Simulation summary

Formula	Space group	Functional	Result
Ga2Al2La	P-3m1	PBE+D3(BJ)	theoretical band gap 0.0 eV
Zn3CdTe4	P3m1	DFT-r2SCAN	theoretical smallest direct gap 1.336 eV